Simulation summary

B4 Ti1 Y1 (space group P6/mmm, hexagonal), constrained to the YZrB4 lattice by OFR2 => average DOS within approximately ±0.2 eV of the Fermi level 0.281 states/eV per atom
Cu2IrZn (space group P4/mmm) by AM05 => average DOS within approximately ±0.2 eV of the Fermi level 0.487 states/eV per atom, mean magnitude of the group velocity on the Fermi surface 5.085 10⁵ m/s